Compound	Case	Theory	Remark	Mo 3d5/2 core-level binding energy (CLBE, Fermi-level reference, aligned to one measured peak) [eV]	XPS chemical shift of Mo 3d5/2 from the substrate component [eV]	Mo 3d5/2 initial-state shift vs. the substrate line [eV]	Final-state (screening) contribution to the Mo 3d5/2 binding energy shift from the substrate line [eV]
bare Mo(110) surface	surface Mo atom (bonded to 10 Mo, and to 2 C of the adsorbate; level with the adsorbate-free surface's top heavy atom) beside intact adsorbed CoCp2, adsorbate coverage of 0.89 per nm²	r2SCAN ΔSCF on r2SCAN+rVV10 geometries	its lab check passed, but had no case like this; partly dissociated, with a bond stretched by over 18%	227.77	-0.12	-0.02	-0.10